Computed values

[transition-state theory on rev-vdW-DF2//r2SCAN+rVV10] clean Mo(110), MoCl5 adsorbed on a full inhibitor layer of ethanol (bound by EtOH → C2H5O* + ½ H2; 5.9 per nm²), less one molecule per cell,, 1.54 nm² supercell, gas pressure 10 Pa (remark: not checked against measurements; the inhibitors move aside, over an unknown barrier; the reference layer relaxed to a lower form; with estimated vibrations): log₁₀ of the equilibrium fractional surface coverage of the undissociated molecule at 400 °C, reactions excluded = 0.0
[HSE06 on r2SCAN geometries] In-Ga-Zn oxide (amorphous, 2:1:2 metal atomic ratio), O atom (bonded to 2 Ga and 1 Zn; 3.55 Å from the defect) at an O vacancy (charge 0; the missing O was bonded to 1 In and 2 Ga; nearest metals Ga at 1.6 Å, Ga at 1.6 Å, In at 2.7 Å, Ga at 3.2 Å and Zn at 3.3 Å) (remark: such values missed their lab check; a learned potential made the glass): ¹⁷O quadrupole coupling constant (C_Q) = 4.76 MHz
[r2SCAN] Sn atom inserted into amorphous InGaZnO4, defect charge +4, EF at mid-gap, mean over cells (lowest-energy site in each) (remark: not checked against measurements; a learned potential made the glass): formation energy in the Sn-rich limit (bulk Sn reference) = -3.29 eV, formation energy with μ_Sn set to the energy of an isolated Sn atom = -6.41 eV
[PBE0-D3(BJ) on r2SCAN+rVV10 geometries] borophosphosilicate glass with three B and two P to 14 Si (modelled as Si28B6P4O75), one H2O molecule, at one cell's bottleneck, in a ring of 7 Si, 1 B, 3 P and 11 O atoms, centred 2.12 Å from the nearest atom of the undisturbed glass, closest contact H to O 1.80 Å (remark: not checked against measurements; the glass is a bond-switching model): energy barrier for permeation from the gas phase to the highest saddle point on the most favourable path through the glass = -0.06 eV, migration energy Em (deepest site to the peak of the lowest-barrier path across the glass) = 0.94 eV
[RPBE on r2SCAN geometries] substitutional Rh on the Ti site in amorphous TiB2, avg. over sites (remark: not checked against measurements; a learned potential made the glass; sites were chosen for an easy hop of the host's atom): ΔE‡ for the hop into a neighboring Ti vacancy = 1.25 eV
[r2SCAN-D4/SMD//B3LYP-D4] silicon nitride wet-etch step in which water, aided by H3PO4, cleaves the Si-N bond of the model cluster Si(NHSiH3)3-NH2 in aqueous solution, 3 additional explicit water molecules, 1 M etchant, associative mechanism (remark: this method missed its lab check): G_rel of the reactant complex (RC) at 25 °C, with the infinitely separated reactants set to zero = -11.8 kJ/mol, Gibbs energy of activation Δ‡G for TS1 measured from the isolated reactants (formation of the Si-O bond, 25 °C) = 26.3 kJ/mol, relative free energy ΔG of the adduct IM1 at 25 °C (separated reactants taken as zero) = -21.1 kJ/mol, G(TS2, 2 H transfers) − G(separated reactants) at 25 °C = -2.8 kJ/mol, G(INT2, adduct) − G(separated reactants) at 25 °C = -29.4 kJ/mol, G(TS3, Si-O forming) − G(separated reactants) at 25 °C = 19.1 kJ/mol
[dielectric-dependent range-separated hybrid r2SCAN] Au substitutional at the Mo site of freestanding single-layer 2H-MoSe2 (remark: such values missed their lab check): ε(2+/+) − Ev = -0.25 eV, Ec − ε(2+/+) = 2.69 eV, (+2/+1) transition level referenced to vacuum = -6.24 eV, ε(+/0) − Ev = 0.74 eV, Ec − ε(+/0) = 1.70 eV, (+1/0) transition level referenced to vacuum = -5.25 eV
[HSE06] α-quartz SiO2 (space group P3221), Be on Si's site, in its lowest form at each charge (remark: not checked against measurements): shift of the defect formation energy on -1.5% hydrostatic volume change, q = -2, Fermi level pinned at the valence band maximum = -6 meV, shift of the defect formation energy on +1.5% hydrostatic volume change, q = -2, Fermi level pinned at the valence band maximum = -3 meV, change in defect formation energy at -2% biaxial strain in the (001) plane for charge state -2, with the Fermi level at the VBM = 7 meV, change in defect formation energy at +2% biaxial strain in the (001) plane for charge state -2, with the Fermi level at the VBM = -52 meV, strain-induced shift in formation energy for the lowest-energy defect orientation, uniaxial stress along [100], -1% strain, q = -2, EF = E_VBM = 4 meV, strain-induced shift in formation energy for the lowest-energy defect orientation, uniaxial stress along [100], +1% strain, q = -2, EF = E_VBM = -31 meV
[ωB97X-D3(BJ)] gaseous HfCl2(OMe), name: dichloro(methoxo)hafnium: Hirshfeld charge on Hf = 0.61 e, Hirshfeld partial charge on each chlorine atom = -0.23 e, Hirshfeld fragment charge of CH3O = -0.16 e, Hf Hirshfeld spin population = 0.95, Hirshfeld spin on each Cl = 0.02, Hirshfeld ρ_spin(OCH₃) = 0.01
[PBE0-D3(BJ)/SMD//B3LYP-D4] aqueous-phase reaction of H3PO4, aided by H3O⁺, with the silicon nitride model compound Si(NHSiH3)2(OH)-NHSiH3 to break the Si–N bond, 3 additional explicit water molecules, 1 M preassociated etchant, associative pathway (remark: this method missed its lab check; ωB97M-V's Si-N barriers are far below those from measured etch rates): ΔG‡ at 25 °C (maximum rise in G from the reactants or any prior minimum) = 36.7 kJ/mol, log₁₀(k_TST/s⁻¹) per bond (25 °C, [preassociated etchant] = 1 M) = 6.4
[r2SCAN+rVV10] 2×1-reconstructed Si(001), otherwise H-terminated, reaction SiCl2(g) → SiCl2* (addition to dangling bonds; the Si atom bridges the two sites) at the two atoms of one dimer (bare Si and bare Si), 2.36 nm² surface cell (remark: one of the step's bonds has already formed): zero-point correction to E_ads before reaction = 0.04 eV
[r2SCAN+SOC + Boltzmann transport with a constant mean free path] orthorhombic Rh2CaB2 (space group Fddd), r²SCAN geometry, a < b < c setting (remark: not checked against measurements): transverse orbital magnetoresistance ratio averaged over three axes for field times mean free path of 100 T nm = 2.1 %, transverse orbital magnetoresistance ratio averaged over three axes for field times mean free path of 1000 T nm = 70 %, three-axis-averaged longitudinal orbital magnetoresistance at Bλ = 100 T·nm = 0.66 %, three-axis-averaged longitudinal orbital magnetoresistance at Bλ = 1000 T·nm = 15 %